[DD-PBE0 on HSE06 geometries] Si, carbon-gold pair (C_{Si}–Au_{Si}), charge 0, spin 1/2, about Cs symmetry, nucleus: Si with 4 Si at 2.35 to 2.38 Å, 5.86 Å from the atom with the most spin, mean of 2 alike (remark: the isotropic part lacks core polarization): isotropic part of the ²⁹Si hyperfine tensor = -18.5 MHz, anisotropic ²⁹Si hyperfine constant b (A∥ = a + 2b) = -3.97 MHz